First-principles data

[HISS] interstitial O at the interfaces of SiO2 on both polar surfaces of Al0.25Ga0.75N, 2.4 Å into the Al0.25Ga0.75N from interface 2, the N face, (000-1), of Al0.25Ga0.75N against SiO2, bonded to 2 Al + 2 Ga at charge +2, bonded to 2 Al + 1 Ga at charge -2 (remark: one site in one model; includes a wider rearrangement of the stack; not converged with the cell's size; an unsure charge correction; the same calculation in HSE06 missed its lab check): effective correlation energy U (charge -1) = -0.98 eV
[DD-PBE0 on HSE06 geometries] diamond-cubic Ge (space group Fd-3m, #227), complex of a substitutional gallium impurity and a substitutional nitrogen impurity, at the measured lattice, charge -1, spin 1/2, about C3v symmetry, nucleus: Ge with 4 Ge at 2.45 to 2.47 Å, 6.36 Å from the atom with the most spin, mean of 6 alike (remark: the cell is far too small for this state; sensitive to the k-mesh): net spin on the atom (in its Voronoi cell) = 0.012 electrons
[ωB97X-D3(BJ)] product complex of the gas-phase ligand exchange MoO2(acac)2 + BCl3 → MoO2(acac)Cl + BCl2OC(CH3)(CHC(CH3)(O)), singlet; acac: acetylacetonate: Mo-O distance (bond that the reaction breaks) = 4.31 Å, Mo-O Mayer bond order (bond that the reaction breaks) = 0.00, B-Cl distance (bond that the reaction breaks) = 5.91 Å, B-Cl Mayer bond order (bond that the reaction breaks) = 0.00, Mo-Cl distance (bond that the reaction forms) = 2.31 Å, Mo-Cl Mayer bond order (bond that the reaction forms) = 0.97
[DFT-r2SCAN] amorphous In-Zn-O with In:Zn = 2:1, O atom (bonded to 2 In and 2 Zn at 1.97 to 2.11 Å), defect-free quenched configuration #7 (remark: such values missed their lab check; a learned potential made the glass; the sign means little, as η is near 1): quadrupole coupling C_Q of ¹⁷O = -1.57 MHz, field-gradient asymmetry η = 0.95
[r2SCAN ΔSCF on HSE06 geometries] SiO2 on (11-20) 4H-SiC, Si atom (bonded to 2 O at 1.65 to 1.66 Å, 1 C at 1.89 Å and 1 Si at 2.33 Å; 1.6 Å from the defect's centre; 0.7 Å into the amorphous SiO2 from the interface) at an O vacancy (charge 0; 2.0 Å into the amorphous SiO2 from the interface) in a stack (remark: atoms' shifts narrowly missed their lab check; one small model of the interface; the frozen core made Si's shifts 12% too large in test molecules): core-level Si 2p binding-energy shift (relative to the same atom without the defect) = -0.82 eV
[TASK on r2SCAN geometries] wurtzite-phase CdS (P6_3mc) with an Ga concentration of 2.8×10²⁰ cm⁻³ (1.39% of the Cd sites), periodically repeated neutral impurity, at the pure host's r2SCAN+rVV10 lattice constants, SOC not included (remark: not checked against measurements): shift on doping of the lowest level into which the valence band edge splits = -0.262 eV, spectral weight of the lowest level into which the valence band edge splits = 8 %, shift on doping of the second-lowest level into which the valence band edge splits = -0.003 eV, spectral weight of the second-lowest level into which the valence band edge splits = 90 %
[rev-vdW-DF2] CH3N on the Al/Cu-terminated η2-CuAl(001) surface, with a the longest and b the shortest cell axis (remark: this method missed its lab check): formation energy (against CH4(g), NH3(g) and H2(g)) = 0.57 eV
[DFT-HSE06] C (space group Fd-3m, #227), complex of a substitutional arsenic impurity and interstitial carbon, charge +2, spin 1/2, about Cs symmetry, nucleus: C with 3 C at 1.31 to 1.40 Å, part of the defect, 1.31 Å from the atom with the most spin: isotropic ¹³C hyperfine coupling a = -24.4 MHz, axial ¹³C hyperfine coupling b (A∥ = a + 2b) = -2.41 MHz, net spin on the atom (in its Voronoi cell) = 0.001 electrons, net s spin on the atom (in its PAW sphere) = -0.003 electrons, net p spin on the atom (in its PAW sphere) = -0.010 electrons
[DFT-HSE06] C on Si's site near the interface of pseudomorphic Si0.75Ge0.25 on Si(001), 2.0 Å into Si from interface 1, 4-fold Si-coordinated site (remark: one site in one model; shallow levels aren't counted): stable charge across the gap of Si0.75Ge0.25 = 0.00 e
[DFT-r2SCAN] amorphous In-Ga-O with In:Ga = 3:1, O atom (bonded to 3 In and 1 Ga; 3.27 Å from the defect) at an O vacancy holding one H (charge -1; as H on metal; the missing O was bonded to 4 In; nearest metals In at 1.7 Å, In at 2.3 Å, In at 2.4 Å, In at 2.7 Å and In at 3.2 Å) (remark: such values missed their lab check; a learned potential made the glass; it may ionize in a larger cell; metals trap two of the electrons, and in HSE06 such forms are almost never as stable as charge +1): quadrupole coupling C_Q of ¹⁷O = -3.32 MHz, field-gradient asymmetry η = 0.18
[harmonic transition-state theory on RPBE//rev-vdW-DF2] elementary step MoF5* → MoF4* + F* on the Si-terminated (110) surface of Mo3Si at a preadsorbed Si coverage of 8.9 nm⁻², slab area 1.35 × 10⁻¹⁴ cm² per cell (remark: may be too fast, as any rise to the separated fragments isn't counted): log10 of the forward rate constant in s⁻¹ (200 °C) = 12.0, log10 of the forward rate constant in s⁻¹ (300 °C) = 12.3, log10 of the forward rate constant in s⁻¹ (400 °C) = 12.4, log10 of the reaction probability per collision from the gas (300 °C) = -0.4
[ωB97M-V/SMD//B3LYP-D4 with no outer waters] aqueous conversion of [Ce(C2H6O7P2)(H2O)6]⁺ (capped square antiprismatic, doublet, ligand bound by 1 alcohol OH and 2 phosphoryl O, protonated at coordinated alcohol O and phosphoryl O ×2) to [Ce(C2H6O7P2)(H2O)6]⁺ (square antiprismatic, doublet, ligand bound by 2 phosphoryl O, protonated at alcohol O and phosphoryl O ×2), ligand, in any protonation state: 1-hydroxyethane-1,1-diphosphonate (remark: not checked against measurements): standard Gibbs energy change at 25 °C = 1.5 kJ/mol
[rev-vdW-DF2] atomic B on the N-terminated ε-TaN(10-11) surface, 1.2 × 10¹⁴ B atoms/cm², lowest-energy position: vibrational frequency of B in the fixed host (lowest of three modes) = 477 cm⁻¹, vibrational frequency of B in the fixed host (middle of three modes) = 618 cm⁻¹, vibrational frequency of B in the fixed host (highest of three modes) = 856 cm⁻¹
[PBEsol on rescaled r2SCAN geometries] NbSi2 (space group P6222, #180), V_Nb–B complex, B adjacent to 4 Si, counting the cost of creating the vacancy, α-rhombohedral boron as B source, pure Nb as sink for the removed atom (remark: not checked against measurements): solution energy (without zero-point energy) = 4.37 eV
[rev-vdW-DF2] Co(NO)_ad on the CoAl(110) facet terminated by both Al and Co and already bearing O adatoms at an areal density of 11.0 nm⁻², slab area 0.91 × 10⁻¹⁴ cm² per cell: shortest bond from adsorbate Co to surface Co = 2.69 Å, shortest bond from adsorbate Co to surface Al = 2.90 Å, Co-N bond length within the adsorbate = 1.66 Å, N-O bond length within the adsorbate = 1.16 Å
[rev-vdW-DF2] bare hexagonal La2O3(0001), band of the rock of CH3 bonded to N (mixed with the antisymmetric N-C stretch of CH3 bonded to N; the 3rd highest in wavenumber of 4 such; one mode per cell) at the reacting site after the step SiMe3(NMe2) → SiMe3* + NMe2*, 1.2 nm² cell (remark: such values missed their lab check in r2SCAN+rVV10; the product may have lower forms): harmonic wavenumber = 1027 cm-1
[DFT-r2SCAN] wurtzite AlN (space group P63mc, #186), strontium substitutional on aluminum, net spin moment: 1 μB for charge 0, 0 μB for charge -1 (remark: such energies were too low in their lab check): vertical emission energy if radiative (electron capture at charge 0) = 3.33 eV, vertical photoionization energy (electron release from charge -1) = 4.52 eV, vertical emission energy if radiative (hole capture at charge -1) = 0.39 eV, vertical photoionization energy (hole release from charge 0) = 1.58 eV
[G0W0@ωB97X-D3(BJ)//ωB97X-D3(BJ)] gaseous InCl2(hfac), name: dichloro(hexafluoroacetylacetonato)indium: binding energy of occupied level 1 (counted from the highest, with levels of like energy grouped) = 10.8 eV
[transition-state theory on RPBE//r2SCAN+rVV10] otherwise clean Si(001)-2×1 at ε∥ = −3.0%, reaction SiH3* → SiH2* + H* (decomposition of an adsorbed fragment; the group's H moves to a surface Si atom that is three or more bonds from its site, and its Si atom bonds to a surface Si atom that is two bonds from its site) at the two atoms of one dimer (Si-SiH3 and Si-H), slab model with a 2.22 nm² lateral cell (remark: r2SCAN+rVV10 missed its lab check on barriers; a state with two lone dangling bonds may have a lower, spin-polarized form): log10 of the rate constant of crossing the barrier in s⁻¹ (400 °C) = 3.0, log10 of the rate constant of crossing the barrier in s⁻¹ (600 °C) = 5.0, log10 of the rate constant of crossing the barrier in s⁻¹ (800 °C) = 6.3, log10 of the rate constant of crossing the barrier in s⁻¹ (1000 °C) = 7.1
[transition-state theory on RPBE with r2SCAN+rVV10's prefactor] individual Cl atom on an uncovered TiC(100) substrate (remark: the same calculation in r2SCAN+rVV10 missed its lab check on barriers): rate per path of hopping in the easiest direction (25 °C) = 3.5e+07 s⁻¹, rate per path of hopping in the easiest direction (100 °C) = 3.1e+08 s⁻¹, rate per path of hopping in the easiest direction (250 °C) = 3.9e+09 s⁻¹, rate per path of hopping in the easiest direction (400 °C) = 1.6e+10 s⁻¹
[DFT-r2SCAN] InGaZnO4:Br (R3m, 2.78% substitution on the O site, [Br] = 1.4×10²¹ cm⁻³), Ga and Zn in separate layers, periodic neutral dopants, site beside 1 Ga and 3 Zn, undoped r2SCAN lattice, site symmetry m, no SOC (remark: the same calculation in HSE06 missed its lab check): Fermi level above the valence band edge = 3.234 eV, rise of the absorption edge = 1.498 eV, optical effective mass of the electrons = 0.465 m_e, unscreened plasma energy = 2.01 eV
[DFT-PBEsol] rhombohedral perovskite LaAlO3, calcium diffusing interstitially, path: the lowest for long-range travel along one line, charge +2 (remark: rough, as the host's stress is far from linear; a rival form or path lies close; an unconfirmed saddle; not checked against measurements): migration volume (positive if pressure raises the barrier) = 3.6 Å³, slope of the migration barrier with tensile biaxial strain in the (001) plane = -237 meV/%, slope of the migration barrier with tensile strain under uniaxial stress along [100] (minimum over orientations) = -213 meV/%, slope of the migration barrier with tensile strain under uniaxial stress along [100] (maximum over orientations) = 125 meV/%
[DFT-r2SCAN] a-InGaZnO (In:Ga:Zn = 1:4:1), O atom (bonded to 1 In, 1 Ga and 1 Zn at 1.80 to 2.20 Å), defect-free quenched configuration #6 (remark: such values missed their lab check; a learned potential made the glass): quadrupole coupling C_Q of ¹⁷O = -3.93 MHz, field-gradient asymmetry η = 0.83
[DFT-r2SCAN] amorphous Ga-Zn-O with Ga:Zn = 2:1, Ga atom (bonded to 4 O; 3.12 Å from the defect) at an O vacancy holding one H (charge +1; as H on metal; the missing O was bonded to 2 Ga and 1 Zn; nearest metals Zn at 1.7 Å, Ga at 1.8 Å, Ga at 3.1 Å, Ga at 3.3 Å and Ga at 3.3 Å) (remark: such values missed their lab check; a learned potential made the glass): quadrupole coupling C_Q of ⁷¹Ga = 14.6 MHz, field-gradient asymmetry η = 0.53